- alpha-quartz O₂Si (No. 154), vacancy-H pair (V_Si–Hᵢ), charge -1, C1 symmetry, local vibrational mode: the highest of 3, mainly a stretch of O-H: DFT (r2SCAN) (remark: may depend on the cell's size and k-points; rough, as the stretch pulls hard on its neighbours) mode frequency (harmonic) 2103 cm^-1, harmonic vibrational frequency of the deuterated defect (H → D) 1598 cm^-1, harmonic wavenumber after ¹⁶O → ¹⁸O isotopic substitution of one oxygen atom 1.06 Å from the defect's hydrogen 2090 cm^-1
- (2×1) reconstruction of clean Si(001), band of the Si-H stretch of SiH3 bonded to Sn (one mode per cell) at the reacting site after the step SiH4(g) → SiH3* + H* (at the two atoms of one dimer (bare Si and bare Sn)), simulation cell of 2.4 nm²: DFT (PBEsol) (remark: the product may have lower forms) harmonic normal-mode frequency 2158 cm^-1